crystal & case & method & remark & result & experiment \\
\hline
4H-SiC(0001), with one H on each top Si atom, after adsorbing 12.2 H per nm² & reaction H(g) → H(surface), 0.98 nm² cell & HSE06//r2SCAN+rVV10 & r2SCAN+rVV10 missed its lab check on metals; a rebuilt layer, which a real surface needn't reach; on the hexagonally stacked one of this polytype's two terraces & mean reaction energy (from zero up to this coverage) -2.08 eV & - \\
amorphous InGaZnO$_{4}$ generated with a cooling rate of 3 K/ps & Zn atom (bonded to 4 O; to 5 O without the defect; 3.60 Å from the defect) at interstitial H (charge -1; as a hydroxyl; nearest metals Ga at 2.4 Å, In at 2.6 Å, Ga at 2.7 Å, Ga at 2.9 Å and Zn at 3.1 Å) & r2SCAN meta-GGA & not checked against measurements; a learned potential made the glass; metals trap two of the electrons, and in HSE06 such forms are almost never as stable as charge +1; without the cell's charged background, about 0.2 eV higher per unit of positive charge; with the core hole its sign may differ & initial-state Zn 1s binding-energy shift (relative to its element's mean in the defect-free film) 0.34 eV; initial-state Zn 1s binding-energy shift (relative to the same atom without the defect) 0.43 eV & - \\
Cu adatom (single) on Cu(111), top layer Cu_3Zn in composition & - & RPBE & not checked against measurements; the added element's arrangement is assumed & hopping diffusion barrier in the easiest direction 0.185 eV & - \\
reaction 3/2 Zn(C2H5)2(g) + RuOF4(g) → Ru(s) + 3/2 ZnF2(g) + 1/2 CF2O(g) + 5/2 C2H6(g) + 1/2 CO(g) & - & CCSD(T) with measured sublimation enthalpies & - & reaction enthalpy at 298 K -6.87 eV & - \\
polar orthorhombic (Pca21) ZrO2 with N on 6.25% of the anion sites and compensating vacancies on 3.12% of the O sites & stress-free, Zr32O58N4 cell, single domain, axis 1 the long one and 3 along the polarization as counted from fluorite & r2SCAN meta-GGA & not checked against measurements; the polar phase is strongly distorted; a more distorted form of the stress-free polar phase is lower & piezoelectric constant d33 0.4 pm/V; piezoelectric constant d31 -1.4 pm/V; piezoelectric constant d32 -1.9 pm/V; piezoelectric constant d15 0.8 pm/V; piezoelectric constant d24 14.3 pm/V; piezoelectric constant d33,f of a clamped film (along c) -0.58 pm/V & - \\
the gas-phase silylation IrCl3 + SiH4 → Ir(SiH3)Cl2 + HCl & - & ωB97X-D3(BJ) & - & Ir-Cl distance (reacting bond in the first reactant) 2.18 Å; Ir-Cl Mayer bond order (reacting bond in the first reactant) 1.14; Hirshfeld charge on the Ir in the first reactant 0.28 e; H-Si distance (reacting bond in the second reactant) 1.48 Å; H-Si Mayer bond order (reacting bond in the second reactant) 0.96 & - \\
SiO2 on Si0.75Ge0.25(001) strained to Si & Si dangling bond (backed by two Si and one Ge, a model of the Pb1 centre) near the interface, 1.0 Å into the Si0.75Ge0.25 from interface 1, total charge 0, reaction: Si• + HCl → Si-Cl + H & r2SCAN meta-GGA & one path at one site in one model; a route with other bond changes is lower; only H's modes are counted; not checked against measurements & zero-point correction to the forward barrier (with hydrogen) -0.177 eV; zero-point correction to the forward barrier (with deuterium) -0.125 eV; zero-point correction to the reverse barrier (with hydrogen) 0.018 eV; zero-point correction to the reverse barrier (with deuterium) 0.013 eV; zero-point correction to the reaction energy (with hydrogen) -0.195 eV; zero-point correction to the reaction energy (with deuterium) -0.138 eV & - \\
reaction MoCp2Cl2* + O* → MoCpCl2* + cyclo[CH(O)CHCHCHCH]* on Mo(110) & - & RPBE//rev-vdW-DF2 & the barrier may be far too high, as the path may not begin at the reactant's lowest pose; only an estimate, as no saddle converged; further bonds break past the saddle & activation barrier from the separately adsorbed reactants 0.76 eV & - \\
cubic Y$_{2}$O$_{3}$ & missing O atom, charge +1, spin 1/2, about C1 symmetry, nucleus: O with 4 Y at 2.17 to 2.35 Å, 6.23 Å from the atom with the most spin & HSE06 hybrid DFT & - & principal ¹⁷O hyperfine value (smallest in size) -6.66 MHz; principal ¹⁷O hyperfine value (middle in size) -6.68 MHz; principal ¹⁷O hyperfine value (largest in size) -10.6 MHz; core-polarization part of the isotropic ¹⁷O hyperfine coupling 0.92 MHz & - \\
Si–O bond cleavage in Si(OSiH$_{3}$)$_{3}$-OSiH$_{3}$ (a cluster model of SiO$_{2}$) by H$_{3}$PO$_{4}$ in aqueous solution & extra explicit waters: 3, etchant: 1 M, mechanism: associative & ωB97M-V/SMD//B3LYP-D4 & this method missed its lab check & Gibbs energy of the reactant complex relative to the separated reactants (25 °C) 32.8 kJ/mol; Gibbs energy of the first intermediate relative to the separated reactants (adduct, 25 °C) 66.1 kJ/mol; Gibbs energy of the second transition state relative to the separated reactants (H transfer, 25 °C) 76.4 kJ/mol; Gibbs energy of the second intermediate relative to the separated reactants (adduct, 25 °C) 76.2 kJ/mol; Gibbs energy of the product complex relative to the separated reactants (25 °C) 38.5 kJ/mol & - \\
GaAs & Te substitutional on As & DD-RSH-CAM + a hydrogenic model with r2SCAN's band mass & spin-orbit coupling matters here, and is left out; this method missed its lab check & transition level above valence band (+1/0) 1.57 eV; transition level below conduction band (+1/0) 0.00 eV & GaAs (F-43m): defect level below the conduction band = 5.8 meV (for Te, donor, As site) \\
AlF$_{2}$I* -> AlF$_{2}$* + I* on γ-TiAl(110) with Al termination & - & optB88-vdW//rev-vdW-DF2 & the same calculation in rev-vdW-DF2 missed its lab check; the top lies below the separated reactants or products & activation barrier from the adsorbed reactant 0.27 eV; energy of the transition state relative to the gas-phase reactant -2.04 eV & - \\
Sn-segregated Cu(111)/wz-AlN(0001) coincidence interface, Al-terminated & most compressed Cu site, solute density 1/0.72 nm⁻², coincidence cell 13:9, twist 13.9°, ε(AlN) = -2.2%, -2.2% & r2SCAN meta-GGA & not checked against measurements; an idealized interface, with no sites tried inside the AlN & segregation energy from a substitutional site in bulk Cu (negative if bound) 0.11 eV & - \\
breakdown of Ti(CH$_{3}$)(NH$_{2}$)Cl$_{3}$ already adsorbed on N/Ti-terminated TiN(100) into Ti(NH$_{2}$)Cl$_{3}$* and CH$_{3}$* & - & rev-vdW-DF2 & this method puts whole depositions too far uphill & reaction energy (each species adsorbed separately) -0.45 eV & - \\
gas-phase reaction MoCpEt(CO)3 → MoCp(CO)3 + Et & - & a collision-limit estimate on r2SCAN-D4//PBE0-D3(BJ) & not checked against measurements & log10 of an upper bound on the high-pressure rate constant in s⁻¹ (200 °C) 3.2; log10 of an upper bound on the high-pressure rate constant in s⁻¹ (300 °C) 6.2; log10 of an upper bound on the high-pressure rate constant in s⁻¹ (400 °C) 8.3 & - \\
the gas-phase reaction MoOF4 → MoOF3 + F & - & rev-vdW-DF2//PBE0-D3(BJ) & - & reaction enthalpy at 298 K 494.5 kJ/mol & - \\